r2SCAN run on tetragonal Sc5RhGa4 (space group P4/mmm) finished: mean Bader charge (Sc) = 1.43 e, mean Bader charge (Rh) = -1.77 e, mean Bader charge (Ga) = -1.34 e
r2SCAN run on cubic TiMnCoGa (space group F-43m) finished: site moments (Ti) = -0.54 μB, site moments (Mn) = 3.56 μB, site moments (Co) = 1.60 μB